Relaxed structures from a DFT study of interstitial F at the C core of the 90° Shockley partial in SiC (F-43m)

They can include metastable forms and reference structures, such as a clean host or a free molecule. Learned potentials proposed many of the starting structures, and made any amorphous part.

The defect in the dipole's cell (C288FSi288, charge -1), relaxed in r2SCAN:
577
Lattice="15.0888 -15.1411 0.0158 16.9147 15.1411 -0.0209 0 0 12.3218" pbc="T T T"
C 19.137 -7.869 0.007
Si 15.61 -7.252 0.007
Si 20.908 -7.252 0.007
C 15.647 -5.361 0.01
C 20.929 -5.38 0.015
Si 22.703 -4.782 0.033
Si 6.599 -4.689 0.005
Si 17.437 -4.732 0.011
C 22.758 -2.895 0.037
C 6.524 -2.799 0.002
C 12.196 -2.82 0.003
C 17.547 -2.843 0.014
Si 2.874 -2.194 0.006
Si 14.037 -2.195 0.01
Si 19.353 -2.221 0.012
C 2.619 -0.307 0.029
C 14.301 -0.312 0.013
Si 0.814 0.322 -0.001
Si 16.105 0.323 0.007
Si 6.052 0.363 0.015
C 16.281 2.212 0.007
C 11.072 2.346 -0.003
Si 18.085 2.842 0.005
Si 12.825 2.901 0.005
C 18.155 4.733 0.004
C 12.867 4.765 0.008
Si 9.345 5.39 -0.008
Si 14.629 5.379 0.006
Si 19.951 5.356 0.003
C 9.339 7.244 0.005
C 14.636 7.255 0.006
C 19.967 7.256 -0.002
Si 11.1 7.864 0.024
Si 16.399 7.889 -0.001
Si 21.753 7.897 -0.002
C 16.363 9.775 -0.008
C 21.729 9.797 -0.01
Si 12.823 10.357 0
Si 18.125 10.41 -0.012
Si 24.531 -2.314 0.149
Si 10.916 0.502 0.142
C 11.074 9.728 0.052
C 25.115 -0.497 0.436
C 26.637 -0.5 1.239
Si 8.815 0.506 1.167
C 9.41 -2.728 1.448
C 13.048 -12.934 1.533
Si 14.81 -12.296 1.543
C 14.737 -10.405 1.543
C 20.031 -10.368 1.532
Si 11.133 -9.795 1.539
Si 16.505 -9.771 1.546
C 11.132 -7.878 1.539
C 16.491 -7.884 1.547
C 21.775 -7.883 1.544
Si 12.931 -7.25 1.545
Si 18.263 -7.25 1.549
C 7.549 -5.29 1.541
C 12.967 -5.349 1.547
Si 9.367 -4.656 1.505
Si 14.774 -4.728 1.55
C 3.825 -2.811 1.55
Si 26.951 -2.327 1.541
Si 11.34 -2.149 1.529
C 16.954 -0.318 1.542
Si 18.792 0.308 1.53
Si 30.169 0.31 1.503
Si 24.021 0.398 1.523
C 3.261 2.229 1.53
C 13.649 2.221 1.546
C 18.97 2.199 1.539
C 24.359 2.236 1.527
C 8.449 2.318 1.467
Si 20.806 2.801 1.541
Si 26.272 2.756 1.506
Si 4.983 2.904 1.516
Si 10.201 2.948 1.528
Si 15.427 2.851 1.548
C 15.496 4.737 1.546
C 20.851 4.711 1.54
C 26.248 4.689 1.517
C 10.22 4.794 1.542
Si 6.698 5.403 1.511
Si 11.989 5.383 1.547
Si 17.276 5.368 1.543
C 17.29 7.259 1.539
C 22.666 7.263 1.539
Si 13.745 7.875 1.547
Si 19.07 7.892 1.536
C 13.712 9.749 1.545
C 19.04 9.788 1.53
Si 15.458 10.396 1.532
Si 20.819 10.435 1.529
C 15.371 12.281 1.515
Si 17.106 12.931 1.516
C 16.888 14.822 1.511
Si 23.546 -7.287 1.559
Si 7.545 -7.223 1.55
C 18.295 -5.367 1.552
C 23.537 -5.439 1.573
Si 20.075 -4.75 1.559
Si 25.279 -4.804 1.637
C 20.168 -2.859 1.557
C 14.882 -2.835 1.554
Si 21.964 -2.275 1.587
Si 16.703 -2.204 1.551
Si 5.609 -2.142 1.564
C 22.29 -0.36 1.551
C 5.338 -0.256 1.611
C 11.759 -0.298 1.593
Si 3.482 0.344 1.56
Si 13.504 0.33 1.565
Si 22.655 5.341 1.551
C 11.988 7.242 1.556
C 25.231 -2.948 1.731
C 9.094 -0.276 2.894
F 24.87 0.242 2.876
Si 8.601 -2.102 3.02
C 29.272 -0.336 3.002
Si 27.372 0.247 2.952
C 27.219 2.157 3.035
Si 29.016 2.811 3.045
Si 7.579 2.947 3.016
C 7.579 4.798 3.045
Si 14.458 12.917 3.047
C 15.713 -12.927 3.081
Si 17.462 -12.288 3.088
C 12.044 -10.424 3.077
C 17.392 -10.405 3.085
Si 13.828 -9.786 3.082
Si 19.147 -9.764 3.082
C 8.441 -7.878 3.086
C 13.82 -7.889 3.083
C 19.127 -7.894 3.087
Si 15.605 -7.259 3.086
Si 20.892 -7.279 3.088
Si 10.236 -7.228 3.077
C 15.643 -5.368 3.088
C 20.895 -5.427 3.099
C 10.256 -5.299 3.067
Si 22.662 -4.85 3.114
Si 12.08 -4.703 3.086
Si 17.431 -4.738 3.091
Si 6.651 -4.634 3.088
C 22.64 -3.032 3.132
C 27.846 -2.901 3.089
C 12.165 -2.804 3.098
C 17.535 -2.849 3.089
C 6.646 -2.666 3.088
Si 2.865 -2.197 3.082
Si 14.026 -2.191 3.095
Si 19.335 -2.23 3.099
C 2.625 -0.306 3.081
C 14.3 -0.307 3.117
C 19.595 -0.34 3.083
Si 0.822 0.322 3.062
Si 10.866 0.348 3.094
Si 16.111 0.322 3.094
Si 21.429 0.254 3.097
C 11.016 2.237 3.063
C 16.288 2.211 3.084
C 21.675 2.156 3.106
C 5.823 2.35 3.067
Si 18.092 2.839 3.081
Si 12.79 2.856 3.08
C 12.846 4.735 3.086
C 18.161 4.734 3.08
C 23.548 4.689 3.109
Si 25.353 5.332 3.072
Si 9.342 5.399 3.077
Si 14.618 5.364 3.085
Si 19.959 5.357 3.081
C 9.336 7.248 3.087
C 14.628 7.244 3.085
C 19.977 7.265 3.075
Si 11.104 7.849 3.1
Si 16.394 7.883 3.079
Si 21.77 7.91 3.077
C 11.086 9.695 3.124
C 16.358 9.77 3.072
C 21.761 9.833 3.069
Si 12.818 10.362 3.09
Si 18.121 10.407 3.068
C 18.026 12.296 3.057
Si 6.016 0.501 3.213
Si 23.536 2.76 3.153
Si 24.303 -2.339 3.401
Si 8.108 0.511 4.25
C 13.031 -12.941 4.607
Si 14.801 -12.305 4.618
C 14.729 -10.413 4.623
C 20.027 -10.369 4.631
Si 11.141 -9.787 4.62
Si 16.498 -9.78 4.625
C 11.136 -7.875 4.616
C 16.48 -7.895 4.627
C 21.774 -7.891 4.627
Si 12.931 -7.251 4.622
Si 18.25 -7.266 4.628
Si 23.544 -7.29 4.646
Si 7.542 -7.23 4.628
C 12.968 -5.353 4.622
C 18.27 -5.393 4.633
C 7.548 -5.298 4.626
Si 20.042 -4.789 4.64
Si 9.363 -4.662 4.62
Si 14.772 -4.732 4.627
C 20.087 -2.93 4.647
C 3.807 -2.83 4.617
C 14.882 -2.843 4.629
C 9.402 -2.733 4.618
Si 26.954 -2.291 4.634
Si 16.697 -2.208 4.63
Si 5.574 -2.144 4.624
C 23.686 -0.94 4.594
C 22.194 -0.555 4.599
C 26.724 -0.404 4.566
C 16.942 -0.322 4.627
Si 3.42 0.334 4.64
Si 18.751 0.309 4.619
Si 30.151 0.305 4.557
C 3.253 2.227 4.617
C 13.637 2.221 4.625
C 18.951 2.202 4.623
C 8.439 2.319 4.551
Si 15.424 2.846 4.622
Si 20.78 2.812 4.631
Si 26.318 2.786 4.618
Si 4.977 2.907 4.619
Si 10.195 2.901 4.601
C 15.493 4.733 4.624
C 20.84 4.719 4.624
C 26.271 4.704 4.607
C 10.215 4.765 4.613
Si 22.647 5.342 4.636
Si 6.697 5.395 4.597
Si 11.983 5.372 4.629
Si 17.275 5.364 4.62
C 11.984 7.235 4.64
C 17.288 7.255 4.617
C 22.662 7.263 4.619
Si 13.743 7.869 4.627
Si 19.068 7.887 4.615
C 13.712 9.742 4.624
C 19.036 9.78 4.607
Si 15.457 10.397 4.61
Si 20.813 10.424 4.606
C 15.369 12.285 4.593
Si 17.107 12.931 4.593
C 16.893 14.823 4.574
C 23.539 -5.446 4.659
Si 25.305 -4.85 4.696
Si 21.853 -2.372 4.682
Si 11.296 -2.153 4.653
C 5.165 -0.283 4.678
C 11.577 -0.269 4.697
Si 13.439 0.34 4.652
C 24.533 2.122 4.726
C 25.315 -3.041 4.751
Si 24.976 0.224 5.104
C 7.827 -0.284 5.96
C 10.269 -5.327 6.147
Si 8.319 -2.136 6.091
C 29.379 -0.342 6.116
Si 21.424 0.232 6.122
Si 27.58 0.247 6.08
C 27.263 2.151 6.147
C 5.874 2.254 6.143
Si 29.036 2.824 6.141
Si 7.588 2.932 6.104
C 7.578 4.785 6.132
C 21.729 9.793 6.149
Si 18.125 10.41 6.147
C 18.032 12.298 6.137
Si 14.469 12.904 6.138
C 15.707 -12.929 6.16
Si 17.455 -12.288 6.167
C 12.05 -10.417 6.161
C 17.391 -10.403 6.166
Si 13.831 -9.782 6.165
Si 19.144 -9.75 6.164
C 8.439 -7.88 6.168
C 13.818 -7.886 6.165
C 19.128 -7.882 6.168
Si 15.602 -7.259 6.168
Si 20.898 -7.269 6.168
Si 10.238 -7.241 6.158
C 15.635 -5.369 6.171
C 20.911 -5.41 6.177
Si 22.688 -4.813 6.206
Si 6.599 -4.692 6.165
Si 12.088 -4.716 6.162
Si 17.422 -4.741 6.173
C 22.702 -2.98 6.23
C 17.517 -2.853 6.178
C 27.851 -2.921 6.168
C 6.524 -2.801 6.162
C 12.193 -2.824 6.164
Si 2.873 -2.194 6.164
Si 14.033 -2.199 6.169
Si 19.312 -2.234 6.176
Si 24.425 -2.191 6.19
C 2.619 -0.308 6.186
C 14.294 -0.315 6.17
C 19.575 -0.343 6.15
Si 0.814 0.32 6.154
Si 16.096 0.32 6.161
Si 6.052 0.361 6.175
C 21.667 2.146 6.155
C 16.278 2.209 6.165
C 11.072 2.345 6.157
Si 23.526 2.75 6.211
Si 18.081 2.84 6.162
Si 12.825 2.899 6.165
C 18.153 4.732 6.162
C 23.54 4.685 6.175
C 12.867 4.763 6.17
Si 25.346 5.327 6.151
Si 9.344 5.384 6.153
Si 14.629 5.378 6.166
Si 19.949 5.355 6.162
C 9.339 7.233 6.166
C 14.635 7.254 6.166
C 19.965 7.255 6.157
Si 11.103 7.848 6.189
Si 16.398 7.888 6.158
Si 21.753 7.891 6.157
C 11.083 9.699 6.219
C 16.362 9.774 6.151
Si 12.821 10.355 6.167
Si 10.916 0.5 6.302
C 25.186 -0.435 6.892
Si 8.815 0.504 7.328
C 26.664 -0.476 7.524
C 9.41 -2.73 7.608
C 8.449 2.316 7.629
C 13.056 -12.935 7.692
Si 14.814 -12.296 7.701
C 14.737 -10.406 7.704
C 20.03 -10.371 7.693
Si 11.128 -9.804 7.702
Si 16.504 -9.774 7.706
C 11.127 -7.884 7.702
C 16.487 -7.888 7.707
C 21.775 -7.89 7.705
Si 12.927 -7.254 7.706
Si 18.258 -7.255 7.708
Si 23.549 -7.297 7.72
Si 7.542 -7.226 7.709
C 23.541 -5.459 7.735
C 12.962 -5.352 7.709
C 18.285 -5.375 7.712
C 7.548 -5.292 7.701
Si 20.063 -4.761 7.713
Si 9.366 -4.658 7.665
Si 14.768 -4.731 7.712
C 20.132 -2.877 7.72
C 3.825 -2.81 7.709
C 14.871 -2.838 7.718
Si 21.917 -2.303 7.73
Si 26.942 -2.331 7.705
Si 11.339 -2.15 7.69
Si 16.686 -2.207 7.716
Si 5.609 -2.142 7.724
C 22.174 -0.4 7.675
C 16.918 -0.32 7.709
Si 3.483 0.343 7.719
Si 13.504 0.328 7.727
Si 18.735 0.309 7.69
Si 30.191 0.309 7.657
C 3.261 2.227 7.689
C 13.648 2.219 7.707
C 18.951 2.2 7.703
Si 26.266 2.725 7.694
Si 15.426 2.849 7.708
Si 20.788 2.806 7.701
Si 4.982 2.902 7.676
Si 10.201 2.946 7.69
C 15.495 4.735 7.706
C 20.841 4.714 7.702
C 26.241 4.671 7.686
C 10.22 4.792 7.705
Si 22.649 5.335 7.713
Si 6.697 5.399 7.672
Si 11.99 5.38 7.711
Si 17.274 5.368 7.702
C 11.99 7.237 7.723
C 17.289 7.259 7.699
C 22.663 7.261 7.699
Si 13.746 7.872 7.709
Si 19.068 7.893 7.695
C 13.716 9.745 7.707
C 19.04 9.789 7.69
Si 15.461 10.394 7.693
Si 20.818 10.436 7.687
C 15.377 12.278 7.677
Si 17.111 12.929 7.677
C 16.902 14.821 7.669
Si 25.277 -4.8 7.771
C 25.224 -2.955 7.82
C 5.339 -0.256 7.771
C 11.759 -0.299 7.754
C 24.369 2.13 7.802
Si 23.929 0.239 8.046
C 9.094 -0.276 9.056
Si 27.466 0.269 9.095
C 15.718 -12.926 9.241
Si 17.465 -12.286 9.249
C 12.054 -10.415 9.239
C 17.395 -10.403 9.246
Si 13.835 -9.78 9.242
Si 19.15 -9.761 9.243
C 8.44 -7.874 9.247
C 13.823 -7.884 9.245
C 19.131 -7.89 9.247
Si 15.607 -7.256 9.247
Si 20.896 -7.275 9.246
Si 10.235 -7.226 9.238
C 15.643 -5.366 9.25
C 10.256 -5.298 9.229
Si 12.08 -4.702 9.249
Si 6.651 -4.631 9.247
C 27.851 -2.911 9.248
C 6.646 -2.665 9.248
Si 2.867 -2.196 9.243
Si 8.602 -2.101 9.181
C 2.63 -0.306 9.243
C 19.55 -0.335 9.237
C 29.321 -0.334 9.163
Si 0.831 0.323 9.223
Si 21.353 0.263 9.2
C 11.016 2.236 9.225
C 16.282 2.212 9.249
C 27.257 2.174 9.203
C 5.823 2.351 9.228
Si 18.083 2.842 9.244
Si 29.038 2.824 9.206
Si 7.579 2.947 9.177
Si 12.791 2.855 9.243
C 18.156 4.737 9.242
C 7.58 4.799 9.207
Si 25.35 5.337 9.231
Si 9.344 5.399 9.24
Si 14.619 5.363 9.246
Si 19.953 5.363 9.24
C 14.629 7.242 9.247
C 19.974 7.27 9.235
Si 16.395 7.882 9.24
Si 21.766 7.918 9.233
C 16.361 9.769 9.234
C 21.76 9.839 9.227
Si 12.823 10.358 9.249
Si 18.122 10.407 9.229
C 18.028 12.296 9.219
Si 14.465 12.914 9.205
C 20.901 -5.419 9.255
Si 22.671 -4.847 9.262
Si 17.431 -4.736 9.252
C 22.671 -3.024 9.272
C 12.163 -2.804 9.261
C 17.53 -2.849 9.255
Si 14.023 -2.191 9.261
Si 19.323 -2.226 9.254
C 14.294 -0.308 9.285
Si 10.867 0.347 9.257
Si 16.102 0.323 9.265
C 21.656 2.16 9.26
Si 23.53 2.776 9.32
C 12.847 4.734 9.25
C 23.54 4.702 9.274
C 9.339 7.248 9.252
Si 11.104 7.858 9.262
C 11.084 9.709 9.281
Si 24.361 -2.35 9.391
Si 6.016 0.501 9.374
C 23.847 -0.511 9.873
Si 8.108 0.512 10.412
C 22.322 -0.496 10.593
C 26.785 -0.373 10.651
Si 30.177 0.31 10.718
C 8.439 2.32 10.712
C 16.906 14.825 10.738
C 13.046 -12.935 10.769
Si 14.812 -12.299 10.78
C 14.737 -10.407 10.784
C 20.03 -10.364 10.793
Si 11.152 -9.773 10.778
Si 16.505 -9.773 10.786
C 11.141 -7.865 10.777
C 16.489 -7.886 10.788
C 21.778 -7.881 10.788
Si 18.26 -7.254 10.787
Si 23.548 -7.28 10.805
Si 7.541 -7.22 10.786
Si 12.937 -7.244 10.783
C 18.288 -5.375 10.792
C 23.545 -5.428 10.816
C 7.548 -5.291 10.787
C 12.972 -5.348 10.784
Si 20.064 -4.765 10.793
Si 25.302 -4.817 10.839
Si 9.364 -4.658 10.78
Si 14.777 -4.728 10.79
C 20.138 -2.89 10.796
C 3.808 -2.828 10.779
C 14.887 -2.839 10.794
C 9.402 -2.731 10.78
Si 21.915 -2.328 10.788
Si 26.965 -2.273 10.77
Si 11.296 -2.151 10.816
Si 16.703 -2.204 10.796
Si 5.575 -2.142 10.785
C 5.165 -0.281 10.841
C 16.95 -0.318 10.799
Si 3.42 0.336 10.803
Si 13.438 0.341 10.819
Si 18.76 0.315 10.786
C 3.254 2.229 10.78
C 13.637 2.221 10.789
C 18.948 2.206 10.787
Si 15.424 2.847 10.787
Si 20.772 2.823 10.78
Si 26.348 2.821 10.766
Si 4.979 2.91 10.78
Si 10.195 2.902 10.763
C 15.493 4.734 10.787
C 20.837 4.728 10.782
C 26.282 4.727 10.765
C 10.216 4.766 10.776
Si 6.7 5.402 10.758
Si 11.982 5.376 10.791
Si 17.274 5.366 10.783
Si 22.638 5.374 10.783
C 11.983 7.242 10.802
C 17.289 7.256 10.78
C 22.658 7.283 10.775
Si 13.745 7.868 10.788
Si 19.068 7.889 10.777
C 13.715 9.738 10.785
C 19.037 9.782 10.769
Si 15.459 10.396 10.772
Si 20.813 10.426 10.768
C 15.372 12.284 10.755
Si 17.111 12.931 10.756
C 25.278 -2.969 10.881
C 11.576 -0.268 10.861
C 24.565 2.164 10.853
Si 25.042 0.265 11.013
C 7.827 -0.282 12.122
Si 21.546 0.265 12.241
Si 27.594 0.267 12.195
C 15.71 -12.926 12.325
Si 17.458 -12.284 12.33
C 12.057 -10.407 12.32
C 17.395 -10.397 12.328
Si 13.838 -9.775 12.325
Si 19.148 -9.742 12.325
C 8.444 -7.864 12.326
C 13.825 -7.879 12.326
Si 10.243 -7.231 12.318
C 10.273 -5.32 12.308
Si 12.092 -4.711 12.323
C 27.844 -2.92 12.317
Si 8.319 -2.135 12.253
C 19.666 -0.336 12.293
C 29.382 -0.337 12.267
C 21.694 2.172 12.294
C 27.275 2.169 12.293
C 5.875 2.257 12.305
Si 23.534 2.839 12.306
Si 29.048 2.834 12.297
Si 7.589 2.935 12.265
C 23.541 4.739 12.308
C 7.579 4.79 12.292
Si 25.354 5.354 12.304
C 18.032 12.299 12.301
Si 14.468 12.907 12.294
